Computed values

cubic Ge [No. 227], coherent twin boundary on (111), normal strain of −3% across the plane (negative = compressive), σ<sub>⊥</sub> held at the resulting value and its work included
functional: r2SCAN
dilatation normal to the fault plane: 0.02 Å

first transition state in the aqueous cleavage of the In-O bond of In(OH)2(H2O)-OSi(OH)3 (a cluster model of a silicate of In) by F⁻, 3 further explicit waters, etchant at 1 mol/L, a path on which the metal first binds the new group; at this point: In-F forms
functional: ωB97M-V/SMD//B3LYP-D4
Wiberg bond index of the In–O bond to the leaving group: 0.52
IAO-derived charge of the indium center: 1.60 e
IAO atomic charge on the departing O atom: -1.08 e
Wiberg bond order (WBO) of the forming indium–fluorine bond: 0.09

cleavage of fluorine from surface-bound RuF5, with RuF4 and F both staying adsorbed, on RuAl(100) terminated by aluminum
functional: rev-vdW-DF2
remark: this method puts whole depositions too far uphill
reaction energy with each species adsorbed separately: -1.83 eV

P21/c Hf<sub>0.5</sub>Zr<sub>0.5</sub>O<sub>2</sub> co-doped with 6.25% La and 3.12% Ti on the cation sublattice, charge-compensated by vacancies on 1.56% of O sites, no applied stress, one SQS realization with cell contents Zr<sub>15</sub>Hf<sub>14</sub>La<sub>2</sub>TiO<sub>63</sub>
functional: PBEsol
remark: not checked against measurements
short lattice constant of the pseudocubic cell: 5.161 Å
median of the three pseudocubic lattice parameters: 5.215 Å
max(a<sub>pc</sub>, b<sub>pc</sub>, c<sub>pc</sub>): 5.295 Å

hydroxylated (10-10) surface of wurtzite ZnO (3.0 terminal OH/nm², 3.0 bridging OH/nm², 3.0 H<sub>2</sub>O/nm²), band of the scissor of OH2 bonded to Zn (4 modes per cell), 1.3 nm² surface cell
functional: PBEsol
remark: not checked against measurements
IR band intensity per simulation cell (electric field along the surface normal): 3.1 km/mol

trigonal LiNbO<sub>3</sub>, Na<sub>i</sub>, chemical potentials referenced to the elemental phases
functional: rev-vdW-DF2 with HSE06 band edges
remark: a lower state may be missing; the guest may have taken a host atom's site; not checked against measurements
formation energy for E<sub>F</sub> in the middle of the band gap: -1.45 eV
preferred defect charge q with the electron chemical potential at mid-gap: 1 e

bare Cu(111) slab, reaction Ru(EtCp)2 → Ru(EtCp)* + EtCp* (Ru(EtCp)2 = bis(ethylcyclopentadienyl)ruthenium) at a full inhibitor layer of 1-hexyne (bound by BuCCH → C6H9* + ½ H2; 6.1 per nm²), 1.48 nm² supercell, gas pressure 10 Pa
functional: transition-state theory on r²SCAN+rVV10
remark: not checked against measurements; a structure isn't fully relaxed; a surface atom is drawn up, over an unknown barrier; from a constrained structure, not a true saddle; its electronic state is in doubt; the final products' energy is unknown; with estimated vibrations
log10 of the net rate per site in s⁻¹ at 150 °C, ignoring competing reactions: -68.7
log10 of the net rate per site in s⁻¹ at 250 °C, ignoring competing reactions: -55.7
log10 of the net rate per site in s⁻¹ at 350 °C, ignoring competing reactions: -46.8

SiMe2(NMe2)2 adsorbed on W(110), with half a layer of O in threefold hollows (2×1), coverage 0.88 per nm², intact
functional: r²SCAN+rVV10
Bader charge on the adsorbate (net, positive for electron loss): 0.27 e
change in work function on adsorption (ΔΦ): -1.32 eV

a-In<sub>2</sub>O<sub>3</sub>, O atom (of a hydroxyl; neighbours In at 2.18 Å (which has 6 O), In at 2.18 Å (5 O), In at 2.57 Å (6 O); H at 0.970 Å; 0.97 Å from the defect) at interstitial H (charge +1; as a hydroxyl; nearest metals In at 2.6 Å, In at 2.6 Å, In at 2.8 Å, In at 2.8 Å and In at 3.5 Å)
functional: HSE06 ΔSCF on r²SCAN geometries
remark: a learned potential made the glass; without the cell's charged background, about 0.2 eV higher per unit of positive charge
XPS chemical shift ΔE<sub>b</sub> of the O 1s level relative to its mean in the defect-free film: 2.38 eV

Y in place of Ga at the 180° domain wall on (21-30) in wurtzite GaN, an IDB* with a kink every 2½ cells, whose step moves those kinks, charge 0, one defect per 87 Å² of wall
functional: PBEsol on r²SCAN+rVV10 geometries
remark: not checked against measurements
E<sub>b</sub> to the domain wall (positive if attractive): 0.155 eV
absolute domain-to-domain energy difference of the defect: 0.000 eV

the aqueous cleavage of the Si-Si bond of SiH(SiH3)2-SiH3 (a cluster model of silicon) by acid hydrolysis with H3O⁺, 3 further explicit waters, etchant at 1 mol/L, direct path with no adduct
functional: DLPNO-CCSD(T)/CBS//B3LYP-D4 plus ωB97M-V/SMD solvation
remark: this method missed its lab check; the change with temperature is unreliable; probably too high, as the hydronium must stay beside the bond
log10 of the Eyring rate constant per bond (s⁻¹) at 80 °C and 1 M etchant: -19.6
log10 of the Eyring rate constant per bond (s⁻¹) at 160 °C and 1 M etchant: -15.4

the reaction Ru(C6H6)* → Ru(cyclo[CCHCHCHCHCH])* + H* on Ru(10-15)
functional: r²SCAN+rVV10//rev-vdW-DF2
remark: the same calculation in rev-vdW-DF2 missed its lab check; the barrier may be too low, as DFT didn't follow the whole path
reaction barrier measured from the adsorbed reactant: 0.84 eV